Computed values

[PBEsol] NbH (Cccm): N(E) within ~0.2 eV of EF = 0.283 states/eV per atom, Fermi-surface average of vF = 6.293 10⁵ m/s, arithmetic mean of the Voigt and Reuss shear moduli = 70.30 GPa, Hill Young's modulus EH = 188.4 GPa, VRH Poisson's ratio = 0.340, longitudinal wave speed cL in a polycrystal = 6.130 km/s
[LDA] cubic spinel CdIn2O4: theoretical direct gap Eg,dir = 1.001 eV
[PBEsol] Ba1 F1 Se2 Y1 (P4/mmm, No. 123): effective mass of electrons = 0.31 m_0
[MVS] BaCrF6 (R-3m), +1% biaxial strain in the (0001) plane: theoretical energy gap = 0.00 eV
[r²SCAN+rVV10] Cl4 Cu2 Fe1 (I-42m, No. 121): direction-averaged hole mass mh (harmonic mean) = 2.870 m_0, maximum local spin moment = 3.426 μ_B
[SevenNet-0 (machine-learned potential)] Ba1 S1 Se3 Sr5 Te2 (Cm, No. 8), ε_[100] = -2.4%, uniaxial: lowest zone-center optical phonon frequency (negative if imaginary) = 40.08 cm⁻¹
[r2SCAN] As2 Ge1 Sn1 (I-42d, No. 122) (remark: doubtful: it relaxed to a cell whose proportions differ from the given one's by over 8%): formation energy per atom = 0.16 eV atom⁻¹
[PBE0-1/3] Hg3 Te4 Zn1 (Pm, No. 6), ε_[100] = -1.2%, uniaxial: theoretical direct gap Eg,dir = 1.582 eV